Ta(CH$_{3}$CH(CH$_{2}$)CH$_{3}$)(CH$_{3}$)$_{3}$Cl* → Ta(CH$_{3}$)$_{3}$Cl* + CH$_{3}$CH(CH$_{2}$)CH$_{3}$* on the Al-terminated Al$_{3}$Ta(110) surface / r²SCAN+rVV10//rev-vdW-DF2 (remark: the same calculation in rev-vdW-DF2 missed its lab check) / transition-state energy relative to the adsorbed reactant: 0.48 eV
Co(0001) with an adlayer of H atoms, cell cross-section 0.85 nm^2 / optB88-vdW//rev-vdW-DF2 (remark: not checked against measurements) / average formation energy per adsorbate at a coverage of 16.5 nm⁻², relative to gas-phase H$_{2}$: -0.42 eV / average formation energy per adsorbate at a coverage of 18.8 nm⁻², relative to gas-phase H$_{2}$: -0.42 eV / average formation energy per adsorbate at a coverage of 21.2 nm⁻², relative to gas-phase H$_{2}$: -0.33 eV / average formation energy per adsorbate at a coverage of 23.5 nm⁻², relative to gas-phase H$_{2}$: -0.26 eV
a-Al$_{2}$O$_{3}$ slab with 7.2 surface OH per nm², reaction WF6 → WF5* + F* at a full inhibitor layer of bis(dimethylamino)dimethylsilane (bound by SiMe2(NMe2)2 + H* → SiC4H12N* + C2H7N; 1.8 per nm²), less one molecule per cell,, simulation cell cross-section 1.11 nm² / r²SCAN+rVV10 (remark: not checked against measurements; one patch of a glass that a learned potential made; other bonds change too; the slab has a lower form; the top may be a constrained point on the way into the layer) / E$_{TS}$ − E(separated reactants): -0.30 eV / change in transition-state energy on inhibition, inhibited minus uninhibited, most favourable site on each surface: 1.16 eV
amorphous form of In$_{2}$O$_{3}$, In atom (bonded to 5 O at 2.06 to 2.22 Å) (the higher in coupling of 2 such), non-defective cell, melt-quench realization 3 / LAK on r²SCAN geometries (remark: such values missed their lab check, which had only other elements; a learned potential made the glass) / ¹¹⁵In NQCC (C_Q): 323 MHz
amorphous form of InGaZnO$_{4}$, O atom (neighbours Ga at 1.86 Å (which has 4 O), Zn at 1.95 Å (4 O), In at 2.13 Å (6 O); 1.99 Å from the defect) at an O vacancy (charge +2; the missing O was bonded to 2 Ga and 1 Zn; nearest metals Ga at 2.1 Å, Zn at 2.2 Å, Ga at 2.6 Å, Zn at 3.0 Å and In at 3.2 Å) / r²SCAN with a full core hole (remark: such values missed their lab check; a learned potential made the glass) / O K-edge absorption onset shift relative to the same atom without the defect: 0.48 eV / O K-edge absorption centroid shift relative to the same atom without the defect: -0.06 eV
isolated system of one neutral argon atom and one neutral zinc atom, lowest electronic state found, interaction energy divided by the bare nuclear Coulomb repulsion / scalar-relativistic r²SCAN (remark: not checked against measurements) / screening function of the repulsive pair potential at 1.1 Å: 0.00764 / screening function of the repulsive pair potential at 1.2 Å: 0.00559 / screening function of the repulsive pair potential at 1.3 Å: 0.00408 / screening function of the repulsive pair potential at 1.4 Å: 0.00298 / screening function of the repulsive pair potential at 1.5 Å: 0.00219 / screening function of the repulsive pair potential at 1.6 Å: 0.00163
amorphous Ga2O3, Ga atom (neighbours O at 1.83, 1.88, 1.91, 1.92 and 2.09 Å; nearest metal Ga at 2.80 Å; 4.61 Å from the defect) at an O vacancy (charge +1; the missing O was bonded to 3 Ga; nearest metals Ga at 1.9 Å, Ga at 2.3 Å, Ga at 2.5 Å, Ga at 2.7 Å and Ga at 2.9 Å) / LAK on r²SCAN geometries (remark: not checked against measurements; a learned potential made the glass; the structure isn't a minimum in HSE06; the isotropic part lacks core polarization; this form is never the stable one in HSE06) / isotropic hyperfine parameter for ⁶⁹Ga: 113 MHz / smallest-magnitude principal value of the ⁶⁹Ga hyperfine tensor: 108 MHz / intermediate-magnitude principal value of the ⁶⁹Ga hyperfine tensor: 108 MHz / principal ⁶⁹Ga hyperfine coupling constant of largest magnitude: 122 MHz
an isolated pair of neutral Co and Os atoms, lowest electronic state found, relative to the separate atoms / scalar-relativistic PBE0 (remark: not checked against measurements; lacks spin-orbit coupling, which matters here) / interatomic potential energy U(r) at r = 1 Å: 135.5 eV / interatomic potential energy U(r) at r = 1.1 Å: 79.54 eV / interatomic potential energy U(r) at r = 1.2 Å: 46.23 eV / interatomic potential energy U(r) at r = 1.3 Å: 26.58 eV / interatomic potential energy U(r) at r = 1.4 Å: 15.13 eV / interatomic potential energy U(r) at r = 1.5 Å: 8.548 eV
3C-SiC (space group F-43m), Gd on Si's site, with the pure elements as reservoirs / r²SCAN with HSE06 band edges (remark: not converged with the cell's size; the guest's 4f shell is frozen; not checked against measurements) / formation energy (E$_{F}$ = E$_{g}$/2): 4.80 eV / equilibrium charge state for a mid-gap Fermi level: 0.00 e
acetic acid adsorbed on a free sheet of graphene, intact molecule, surface coverage 0.77 nm^-2 / r²SCAN+rVV10 / Bader charge on the adsorbate (net, positive for electron loss): -0.01 e / ΔΦ: -0.05 eV
a-InGaZnO (In:Ga:Zn = 2:1:1), O atom (bonded to 2 In and 1 Ga; 1.58 Å from the defect) at interstitial H (charge +1; as a hydroxyl; nearest metals Ga at 2.3 Å, In at 2.4 Å, Ga at 2.5 Å, Ga at 2.8 Å and In at 3.0 Å) / HSE06 on r²SCAN geometries (remark: such values missed their lab check; a learned potential made the glass) / nuclear quadrupole coupling constant C_Q of ¹⁷O: -3.97 MHz
adsorbate-free Ru (0001) facet, Cl atom (in Cl4Ta; bonded to Ta) of the adsorbed product of the step TaCl5 → TaCl4* + Cl*, at a coverage of 0.99/nm² / r²SCAN ΔSCF on r²SCAN+rVV10 geometries (remark: its lab check passed, but had no case like this; the product may have lower forms) / Cl 2p3/2 BE (vs. E$_{F}$, one-point calibration to experiment): 198.49 eV